Calculated properties

According to DD-PBE0, an O vacancy in amorphous In-Ga-Zn oxide (In:Ga:Zn = 2:1:2) (161-atom sample no. 3, Fermi level at the conduction band minimum, against ½O2) (remark: a learned potential made the glass; not checked against measurements) has a formation energy at the most stable site (charge +2) of 2.70 eV and a formation energy at the most stable site (charge 0) of 2.38 eV.
According to PBEsol ΔSCF on r²SCAN+rVV10 geometries, an O atom (bonded to C, and to Al of the surface) of intact adsorbed acetone on amorphous Al2O3 with 7.2 OH per nm² (coverage 0.90 per nm²) (remark: one small patch, and a learned potential made the glass; the surface is metastable, as it has a lower form; less sure, as electrons probably drifted into a level that the hole pulls down) has a core-level O 1s binding energy (from the vacuum level of the adsorbate-free surface, calibrated to one measured line) of 538.52 eV and a core-level O 1s binding-energy shift (relative to the substrate's own line) of 2.48 eV.